Computed values

Task: estimate the r²SCAN+rVV10 result for Na₂Pb₂S₃ (R3̄m).
Answer: net spin moment 0.00 μB/atom

Q: What does r²SCAN give for the Pd₂Y₃(112̄0) surface (R3̄)?
A: The work function Φ is 2.93 eV.

Task: estimate the r²SCAN+rVV10 result for Ag2MgGeS4 (I-4).
Answer: volume per atom 22.1 A^3/atom

Task: estimate the PBE0 result for Pb8Ge7RuF48 (P-1).
Answer: formation energy -2.52 eV atom⁻¹

Q: What does r²SCAN give for the (11-21) surface of PrNiIn (P-62m)?
A: The adsorption energy of intact H₂S (r²SCAN) is -0.83 eV.

Task: estimate the r²SCAN result for interstitial C in Pd2Si (P-62m).
Answer: interstitial carbon binding energy -2.59 eV, ΔV_rel(C_i) 8.1 Å^3 and Δμ_tot of the cell upon incorporation of a single C atom 0.00 Bohr magnetons

Task: estimate the r²SCAN result for Ba₅Ir₄O₁₈V (P1).
Answer: bulk modulus B_0 48 GPa

Q: What does r²SCAN give for Au₃Cu₇ (C2/m)?
A: The volume per atom is 13.3 A^3/atom.

Q: What does r²SCAN+U give for Cr₃O₂₈P₈SeZn₄ (P1)?
A: The formation energy is -2.19 eV atom⁻¹.

Task: estimate the r²SCAN result for GaGe₃Lu₂Ni₂ (Amm2).
Answer: Wulff shape elongation 1.22, flatness of the crystal's equilibrium form 1.01, weighted surface energy of the Wulff shape 1.258 J m⁻², E_form (5 nm NP) -0.491 eV atom⁻¹ and particle sphericity from the Wulff construction 0.94

Task: estimate the r²SCAN+rVV10 result for Ag₂MgS₄Sn (Pc).
Answer: net spin moment 0.00 μB/atom

Q: What does HSEsol give for O₅Sr₂Zn₃ (Immm)?
A: The calculated E_g^dir is 2.45 eV and the mass per unit volume is 5.97 g/cc.

Task: estimate the r²SCAN result for Au₂Pd₃Y (P6/mmm).
Answer: rigidity modulus 50 GPa and Young modulus 134 GPa

Task: estimate the HSE06 with spin-orbit coupling where it matters, at 300 K result for AsGe₂Mg₂P₃ (C2).
Answer: m*_DOS,h (HSE06) 0.41 m₀

Q: What does r²SCAN give for AgPSn₂ (R3̄m)?
A: The formation energy is 0.09 eV atom⁻¹.

Task: estimate the HSE06 result for alpha-bismuth tetratitanate.
Answer: net spin moment 0.00 μB/atom